Pt$_{7}$Ni (I4/mmm) by EAM (force field) (remark: not the ground state) => elastic Debye temperature 262.3 K
BeOsSi (I4mm) by GGA-PBEsol => elastic Debye temperature 623.1 K